Relaxed structures from a DFT study of a Ga vacancy near the interface of pseudomorphic Al0.25Ga0.75N on GaN(0001)

They can include metastable forms and reference structures, such as a clean host or a free molecule. Learned potentials proposed many of the starting structures, and made any amorphous part.

A periodic cell (Al40Ga279N320, charge -3), relaxed in HSE06:
639
Lattice="12.7344 11.0283 0 -12.7344 11.0283 0 0 0 25.7721" pbc="T T T"
N -9.356 12.979 0.588
N -0.168 1.938 0.657
N -4.776 4.593 0.72
N -1.604 4.637 0.724
N 1.59 4.609 0.713
N 4.788 4.637 0.725
N -6.358 7.347 0.674
N -3.186 7.368 0.718
N 0.001 7.364 0.674
N 3.18 7.367 0.719
N 6.368 7.366 0.673
N -11.141 9.911 0.656
N -7.949 10.101 0.713
N -4.768 10.106 0.718
N -1.591 10.112 0.719
N 1.593 10.115 0.718
N 4.769 10.112 0.719
N 7.954 10.106 0.719
N 11.127 10.1 0.713
N -6.326 12.86 0.725
N -3.171 12.861 0.673
N 0.002 12.87 0.718
N 3.179 12.868 0.673
N 6.353 12.863 0.719
N 9.506 12.859 0.677
N -4.781 15.621 0.72
N -1.601 15.608 0.719
N 1.589 15.62 0.72
N 4.786 15.608 0.719
N -0.031 18.343 0.677
N 3.212 18.347 0.724
N -3.194 18.377 0.719
Ga 0.01 3.634 1.341
Ga 3.171 3.622 1.326
Ga -3.163 3.659 1.329
Ga -4.776 6.435 1.339
Ga -1.589 6.444 1.342
Ga 1.587 6.424 1.338
Ga 4.78 6.444 1.342
Ga -9.583 9.219 1.341
Ga -6.378 9.19 1.338
Ga 0.001 9.185 1.341
Ga 6.369 9.189 1.341
Ga -4.767 11.949 1.342
Ga 7.959 11.949 1.342
Ga -8.013 11.964 1.326
Ga -1.594 11.952 1.341
Ga 1.596 11.954 1.341
Ga 4.765 11.952 1.341
Ga 11.18 11.962 1.327
Ga -6.391 14.693 1.342
Ga -3.194 14.693 1.339
Ga 3.183 14.705 1.338
Ga -4.787 17.462 1.338
Ga -1.594 17.458 1.341
Ga 1.585 17.488 1.328
Ga 4.787 17.457 1.341
Ga 0.03 20.242 1.327
Ga -3.187 9.195 1.354
Ga 3.181 9.191 1.354
Ga 9.56 9.194 1.351
Ga -0.002 14.711 1.351
Ga 6.375 14.698 1.352
N -3.185 3.675 3.298
N -0.006 3.691 3.31
N 3.187 3.688 3.302
N -4.775 6.434 3.301
N -1.593 6.446 3.304
N 1.589 6.441 3.302
N 4.777 6.446 3.305
N -9.542 9.177 3.309
N -6.364 9.185 3.302
N -3.183 9.194 3.31
N 0 9.193 3.302
N 3.181 9.195 3.31
N 6.364 9.191 3.302
N 9.545 9.187 3.31
N -7.949 11.945 3.302
N -4.765 11.946 3.305
N -1.591 11.949 3.302
N 4.768 11.949 3.302
N 7.95 11.946 3.305
N 11.124 11.945 3.301
N 1.592 11.95 3.301
N -6.368 14.705 3.306
N -3.187 14.699 3.301
N -0.002 14.703 3.308
N 3.183 14.701 3.3
N 6.368 14.701 3.309
N -4.782 17.462 3.301
N -1.599 17.453 3.304
N 1.589 17.459 3.298
N 4.784 17.453 3.304
N -0.012 20.203 3.301
N -11.143 11.947 3.553
Ga 0.024 1.822 3.889
Ga -4.769 4.593 3.927
Ga -1.586 4.592 3.923
Ga 1.592 4.581 3.921
Ga 4.764 4.592 3.922
Ga 0.001 7.35 3.934
Ga 3.18 7.349 3.931
Ga -6.368 7.354 3.933
Ga -3.184 7.353 3.932
Ga 6.365 7.354 3.936
Ga -11.145 10.138 3.889
Ga -7.972 10.117 3.921
Ga -4.782 10.11 3.931
Ga -1.592 10.11 3.933
Ga 1.59 10.111 3.933
Ga 4.775 10.11 3.933
Ga 7.961 10.11 3.931
Ga 11.155 10.116 3.921
Ga -9.578 12.851 3.896
Ga -6.378 12.861 3.922
Ga -3.186 12.865 3.937
Ga -0.001 12.868 3.933
Ga 3.182 12.869 3.936
Ga 6.367 12.864 3.933
Ga 9.558 12.862 3.926
Ga -4.783 15.621 3.927
Ga -1.598 15.623 3.932
Ga 1.591 15.631 3.927
Ga 4.777 15.623 3.932
Ga -3.185 18.381 3.929
Ga -0.002 18.388 3.926
Ga 3.183 18.387 3.922
N -0.036 1.858 5.914
N -4.778 4.596 5.893
N -1.6 4.606 5.893
N 1.591 4.601 5.896
N 4.78 4.606 5.893
N -6.366 7.35 5.896
N -3.186 7.356 5.896
N -0.001 7.357 5.897
N 3.182 7.357 5.895
N 6.367 7.357 5.897
N -11.144 10.068 5.914
N -7.956 10.107 5.896
N -4.775 10.109 5.895
N -1.591 10.111 5.895
N 1.59 10.112 5.895
N 4.773 10.111 5.895
N 7.955 10.109 5.895
N 11.138 10.107 5.895
N -9.518 12.887 5.917
N -6.357 12.867 5.893
N -3.18 12.865 5.897
N 0 12.865 5.894
N 3.181 12.866 5.896
N 6.361 12.865 5.896
N 9.538 12.868 5.895
N -4.775 15.624 5.893
N -1.595 15.618 5.895
N 1.591 15.619 5.892
N 4.775 15.618 5.895
N -3.187 18.378 5.894
N -0.006 18.368 5.894
N 3.187 18.368 5.892
Ga -11.145 11.947 6.417
Ga -3.182 3.676 6.517
Ga -0.005 3.675 6.517
Ga 3.186 3.675 6.517
Ga -4.776 6.433 6.521
Ga -1.594 6.434 6.52
Ga 1.591 6.429 6.52
Ga 4.775 6.434 6.52
Ga -9.556 9.187 6.516
Ga -6.373 9.193 6.519
Ga -3.187 9.192 6.523
Ga -0.001 9.19 6.524
Ga 3.182 9.19 6.524
Ga 6.368 9.192 6.524
Ga 9.554 9.192 6.519
Ga -4.778 11.948 6.521
Ga -1.592 11.948 6.525
Ga 1.59 11.948 6.525
Ga 4.774 11.948 6.525
Ga 7.958 11.948 6.521
Ga -7.96 11.951 6.517
Ga 11.142 11.951 6.517
Ga -6.372 14.703 6.516
Ga -3.187 14.704 6.522
Ga -0.001 14.706 6.522
Ga 3.182 14.706 6.522
Ga 6.368 14.704 6.522
Ga -4.776 17.461 6.521
Ga -1.594 17.46 6.519
Ga 1.591 17.464 6.516
Ga 4.774 17.46 6.519
Ga 0.002 20.216 6.517
N -11.144 11.947 8.447
N -3.186 3.677 8.483
N -0.002 3.685 8.49
N 3.183 3.686 8.488
N -4.775 6.433 8.484
N -1.594 6.437 8.484
N 1.591 6.439 8.484
N 4.775 6.437 8.484
N -9.545 9.184 8.49
N -6.364 9.188 8.484
N -3.183 9.192 8.488
N -0.001 9.193 8.485
N 3.182 9.193 8.488
N 6.364 9.192 8.485
N 9.545 9.188 8.486
N -7.952 11.944 8.488
N -4.773 11.947 8.485
N -1.591 11.948 8.486
N 1.59 11.948 8.486
N 4.773 11.948 8.486
N 7.954 11.947 8.485
N 11.133 11.944 8.488
N -6.367 14.705 8.485
N -3.185 14.704 8.484
N -0.001 14.703 8.486
N 3.182 14.703 8.484
N 6.366 14.703 8.487
N -4.777 17.461 8.484
N -1.595 17.458 8.484
N 1.591 17.459 8.482
N 4.776 17.458 8.484
N -0.008 20.213 8.487
Ga 0.007 1.832 9.085
Ga -4.774 4.595 9.113
Ga -1.593 4.596 9.112
Ga 1.592 4.597 9.11
Ga 4.772 4.596 9.112
Ga -6.368 7.352 9.11
Ga -3.185 7.351 9.114
Ga -0.001 7.352 9.111
Ga 3.182 7.351 9.114
Ga 6.366 7.353 9.111
Ga -11.145 10.119 9.085
Ga -7.959 10.109 9.11
Ga -4.779 10.11 9.113
Ga -1.592 10.11 9.116
Ga 1.589 10.11 9.117
Ga 4.775 10.111 9.116
Ga 7.957 10.11 9.113
Ga 11.142 10.109 9.11
Ga -9.561 12.861 9.083
Ga -6.37 12.865 9.112
Ga -3.185 12.866 9.113
Ga -0.001 12.866 9.117
Ga 3.182 12.867 9.114
Ga 6.366 12.865 9.115
Ga 9.551 12.866 9.11
Ga -4.777 15.623 9.113
Ga -1.595 15.624 9.114
Ga 1.592 15.626 9.114
Ga 4.774 15.624 9.114
Ga -3.185 18.379 9.112
Ga -0.002 18.381 9.109
Ga 3.183 18.38 9.111
N -0.001 1.836 11.062
N -4.776 4.597 11.075
N -1.598 4.599 11.075
N 1.593 4.6 11.075
N 4.774 4.599 11.075
N -6.368 7.351 11.07
N -3.185 7.351 11.076
N -0.002 7.355 11.07
N 3.183 7.352 11.076
N 6.366 7.353 11.07
N -11.146 10.11 11.061
N -7.955 10.109 11.075
N -4.778 10.111 11.076
N -1.59 10.112 11.077
N 1.588 10.112 11.078
N 4.776 10.112 11.077
N 7.954 10.111 11.076
N 11.141 10.109 11.075
N -9.552 12.867 11.056
N -6.366 12.865 11.075
N -3.183 12.866 11.071
N -0.001 12.863 11.078
N 3.182 12.866 11.072
N 6.365 12.864 11.077
N 9.547 12.868 11.07
N -4.773 15.625 11.075
N -1.595 15.623 11.076
N 1.593 15.623 11.076
N 4.771 15.623 11.076
N -3.185 18.377 11.075
N -0.001 18.377 11.069
N 3.183 18.374 11.075
Ga -3.185 3.674 11.708
Ga -0.001 3.673 11.688
Ga 3.182 3.671 11.699
Ga -4.779 6.434 11.709
Ga -1.591 6.434 11.709
Ga 1.589 6.434 11.708
Ga 4.776 6.434 11.709
Ga -9.555 9.192 11.687
Ga -6.369 9.188 11.708
Ga -3.185 9.191 11.699
Ga -0.001 9.188 11.711
Ga 3.183 9.191 11.7
Ga 6.366 9.188 11.71
Ga 9.55 9.19 11.696
Ga -11.142 11.948 11.693
Ga -7.965 11.95 11.699
Ga -4.775 11.949 11.709
Ga -1.595 11.949 11.712
Ga 1.593 11.949 11.713
Ga 4.772 11.949 11.712
Ga 7.96 11.949 11.709
Ga 11.142 11.95 11.699
Ga -6.368 14.705 11.696
Ga -3.185 14.702 11.71
Ga -0.001 14.705 11.7
Ga 3.182 14.702 11.711
Ga 6.366 14.705 11.699
Ga -4.778 17.463 11.709
Ga -1.591 17.463 11.708
Ga 1.589 17.462 11.708
Ga 4.776 17.463 11.709
Ga 0.001 20.218 11.699
N -0.002 3.677 13.64
N -9.552 9.189 13.64
N -3.184 9.191 13.649
N 3.182 9.192 13.649
N 9.548 9.19 13.646
N -6.367 14.705 13.646
N -0.001 14.704 13.649
N 6.366 14.704 13.649
N -3.186 3.642 13.67
N 3.183 3.642 13.664
N -4.806 6.451 13.671
N -1.563 6.452 13.671
N 1.56 6.453 13.671
N 4.804 6.452 13.671
N -6.367 9.155 13.67
N -0.001 9.157 13.674
N 6.365 9.156 13.672
N -11.114 11.965 13.66
N -7.99 11.965 13.664
N -4.745 11.965 13.671
N -1.623 11.965 13.674
N 1.621 11.965 13.675
N 4.743 11.965 13.674
N 7.987 11.965 13.671
N 11.11 11.965 13.665
N -3.184 14.67 13.672
N 3.182 14.669 13.674
N -4.807 17.479 13.671
N -1.564 17.478 13.671
N 1.56 17.477 13.671
N 4.805 17.478 13.671
N -0.001 20.183 13.664
Ga 0 1.839 14.278
Ga -4.778 4.594 14.288
Ga -1.59 4.594 14.283
Ga 1.589 4.593 14.28
Ga 4.775 4.594 14.283
Al -6.368 7.352 14.273
Ga -3.185 7.354 14.288
Al -0.001 7.353 14.274
Ga 3.182 7.354 14.288
Al 6.366 7.352 14.274
Ga -11.142 10.109 14.278
Ga -7.963 10.109 14.28
Ga -4.775 10.109 14.287
Ga -1.595 10.109 14.29
Ga 1.592 10.109 14.291
Ga 4.773 10.109 14.29
Ga 7.96 10.108 14.287
Ga 11.141 10.109 14.281
Al -9.553 12.866 14.264
Ga -6.369 12.868 14.283
Al -3.185 12.867 14.275
Ga -0.001 12.869 14.291
Al 3.183 12.867 14.277
Ga 6.366 12.869 14.289
Al 9.55 12.866 14.27
Ga -4.778 15.623 14.288
Ga -1.592 15.623 14.289
Ga 1.589 15.623 14.289
Ga 4.776 15.623 14.289
Ga -3.185 18.382 14.287
Al -0.001 18.381 14.27
Ga 3.182 18.383 14.284
N -0.002 1.873 16.232
N -4.808 4.578 16.243
N -1.563 4.579 16.238
N 1.56 4.579 16.236
N 4.805 4.579 16.238
N -6.368 7.351 16.166
N -3.185 7.388 16.243
N -0.002 7.354 16.167
N 3.183 7.389 16.242
N 6.366 7.353 16.168
N -11.113 10.091 16.232
N -7.99 10.091 16.235
N -4.745 10.092 16.242
N -1.623 10.092 16.245
N 1.621 10.093 16.246
N 4.744 10.092 16.245
N 7.987 10.092 16.242
N 11.11 10.091 16.236
N -9.552 12.867 16.157
N -6.367 12.902 16.238
N -3.184 12.867 16.169
N -0.001 12.902 16.247
N 3.182 12.867 16.171
N 6.366 12.902 16.245
N 9.549 12.867 16.163
N -4.806 15.606 16.242
N -1.562 15.605 16.244
N 1.56 15.605 16.244
N 4.804 15.605 16.244
N -3.185 18.415 16.242
N -0.002 18.379 16.163
N 3.183 18.414 16.238
Ga -3.184 3.667 16.848
Al -0.001 3.675 16.838
Ga 3.182 3.667 16.843
Ga -1.586 6.437 16.849
Ga 1.583 6.437 16.847
Ga 4.781 6.437 16.849
Al -9.553 9.191 16.838
Ga -6.369 9.182 16.847
Al -3.185 9.19 16.847
Al 3.183 9.19 16.848
Al 9.55 9.191 16.843
Ga -11.137 11.951 16.84
Ga -7.968 11.952 16.843
Ga -4.77 11.952 16.849
Ga 7.966 11.952 16.849
Ga 11.135 11.952 16.844
Al -6.369 14.704 16.842
Al -0.001 14.705 16.848
Al 6.366 14.705 16.848
Ga -1.585 17.467 16.849
Ga 1.583 17.467 16.848
Ga 4.781 17.467 16.85
Ga -0.001 20.211 16.844
Ga -4.784 6.437 16.851
Ga -0.001 9.181 16.852
Ga 6.367 9.182 16.852
Ga -1.601 11.952 16.853
Ga 1.598 11.952 16.854
Ga 4.768 11.952 16.853
Ga -3.185 14.697 16.852
Ga 3.182 14.697 16.853
Ga -4.784 17.466 16.851
N -0.002 3.677 18.724
N -9.552 9.189 18.724
N -3.184 9.19 18.736
N 3.182 9.191 18.737
N 9.548 9.189 18.73
N -6.368 14.705 18.729
N -0.001 14.705 18.738
N 6.366 14.705 18.737
N -3.185 3.639 18.799
N 3.183 3.639 18.792
N -4.808 6.451 18.804
N -1.56 6.453 18.801
N 1.558 6.455 18.798
N 4.807 6.453 18.801
N -6.366 9.151 18.798
N -0.001 9.154 18.806
N 6.366 9.153 18.805
N -11.111 11.966 18.788
N -7.992 11.966 18.792
N -4.743 11.966 18.801
N -1.625 11.967 18.807
N 1.623 11.967 18.808
N 4.742 11.967 18.807
N 7.99 11.966 18.802
N 11.108 11.966 18.793
N -3.185 14.667 18.805
N 3.182 14.668 18.807
N -4.81 17.48 18.804
N -1.561 17.48 18.802
N 1.558 17.48 18.799
N 4.808 17.48 18.802
N -0.002 20.18 18.793
Ga 0.001 1.845 19.41
Ga -4.781 4.59 19.417
Ga -1.584 4.589 19.412
Ga 1.583 4.59 19.406
Ga 4.78 4.59 19.411
Al -6.368 7.353 19.413
Ga -3.184 7.359 19.417
Al -0.001 7.351 19.413
Ga 3.182 7.358 19.415
Al 6.365 7.352 19.414
Ga -11.137 10.107 19.41
Ga -7.968 10.105 19.407
Ga -4.771 10.105 19.415
Ga -1.601 10.105 19.417
Ga 1.598 10.105 19.417
Ga 4.768 10.105 19.417
Ga 7.967 10.105 19.415
Ga 11.136 10.106 19.409
Al -9.554 12.865 19.404
Ga -6.37 12.875 19.412
Al -3.187 12.867 19.415
Ga -0.002 12.876 19.418
Al 3.183 12.868 19.416
Ga 6.368 12.875 19.417
Al 9.552 12.866 19.41
Ga -4.787 15.619 19.417
Ga -1.587 15.621 19.417
Ga 1.584 15.623 19.418
Ga 4.782 15.622 19.418
Ga -3.185 18.39 19.415
Al -0.001 18.383 19.41
Ga 3.182 18.391 19.413
N -0.001 1.876 21.35
N 1.557 4.58 21.349
N -6.367 7.351 21.297
N -0.001 7.353 21.297
N 6.365 7.353 21.299
N -11.111 10.09 21.35
N -7.99 10.087 21.349
N -9.552 12.866 21.279
N -3.185 12.867 21.299
N 3.183 12.868 21.301
N 9.549 12.868 21.291
N -0.001 18.378 21.291
N -4.807 4.576 21.369
N -1.562 4.577 21.36
N 4.809 4.578 21.358
N -3.184 7.39 21.368
N 3.182 7.39 21.367
N -4.744 10.091 21.366
N -1.625 10.091 21.369
N 1.623 10.092 21.37
N 4.742 10.092 21.369
N 7.99 10.091 21.366
N 11.106 10.088 21.351
N -6.367 12.905 21.358
N -0.001 12.905 21.371
N 6.367 12.904 21.369
N -4.811 15.604 21.369
N -1.562 15.605 21.369
N 1.558 15.607 21.37
N 4.808 15.605 21.37
N -3.186 18.417 21.366
N 3.183 18.416 21.36
Ga -3.178 3.663 21.985
Al 0.002 3.672 21.976
Ga 3.178 3.664 21.973
Ga -4.784 6.437 21.982
Ga -1.583 6.432 21.983
Ga 1.583 6.431 21.981
Ga 4.781 6.432 21.983
Al -9.553 9.195 21.977
Ga -6.374 9.183 21.981
Al -3.187 9.19 21.98
Ga -0.002 9.178 21.98
Al 3.183 9.188 21.98
Ga 6.368 9.181 21.98
Al 9.554 9.192 21.98
Ga -7.973 11.949 21.973
Ga -11.136 11.952 21.992
Ga -4.776 11.953 21.983
Ga -1.603 11.953 21.98
Ga 1.599 11.953 21.98
Ga 4.769 11.953 21.98
Ga 7.973 11.953 21.982
Ga 11.14 11.95 21.98
Al -6.375 14.701 21.983
Ga -3.188 14.696 21.982
Al -0.001 14.709 21.982
Ga 3.183 14.7 21.982
Al 6.369 14.705 21.982
Ga -4.785 17.466 21.982
Ga -1.582 17.471 21.982
Ga 1.582 17.475 21.985
Ga 4.78 17.471 21.984
Ga 0.001 20.216 21.981
N 0.005 3.688 23.845
N -9.539 9.188 23.845
N -3.179 3.634 23.933
N 3.176 3.651 23.899
N -4.807 6.45 23.932
N -1.557 6.455 23.93
N 1.556 6.46 23.928
N 4.808 6.454 23.93
N -6.362 9.147 23.928
N -3.183 9.192 23.869
N -0.001 9.154 23.932
N 3.182 9.194 23.869
N 6.364 9.152 23.931
N 9.543 9.186 23.866
N -11.105 11.969 23.912
N -7.985 11.954 23.899
N -4.742 11.967 23.93
N -1.626 11.969 23.932
N 1.625 11.97 23.932
N 4.739 11.969 23.932
N 7.992 11.967 23.93
N 11.101 11.956 23.907
N -6.375 14.701 23.87
N -3.187 14.664 23.932
N -0.001 14.707 23.871
N 3.183 14.667 23.933
N 6.369 14.704 23.87
N -4.814 17.479 23.932
N -1.56 17.48 23.93
N 1.557 17.487 23.933
N 4.811 17.48 23.931
N -0.014 20.178 23.907
Ga -4.77 4.587 24.543
Ga 1.585 4.58 24.54
Al 0 7.349 24.548
Al -6.367 7.353 24.549
Ga -3.18 7.355 24.54
Ga 3.182 7.353 24.539
Al 6.362 7.35 24.548
Ga -7.976 10.111 24.541
Ga -4.777 10.108 24.54
Ga -1.599 10.107 24.539
Ga 1.596 10.107 24.538
Ga 4.771 10.107 24.539
Ga 7.968 10.107 24.541
Ga 11.148 10.112 24.539
Al -3.19 12.865 24.549
Ga -0.002 12.876 24.539
Al 3.183 12.871 24.547
Ga 6.373 12.871 24.541
Ga -4.793 15.615 24.542
Ga -1.592 15.626 24.541
Ga 1.586 15.634 24.543
Ga 4.783 15.626 24.541
Ga -3.185 18.388 24.541
Ga 0.018 1.835 24.596
Ga -1.567 4.578 24.555
Ga 4.759 4.577 24.557
Ga -11.136 10.126 24.596
Al -9.553 12.865 24.583
Ga -6.392 12.863 24.557
Al 9.569 12.858 24.56
Al 0 18.4 24.561
Ga 3.181 18.411 24.556
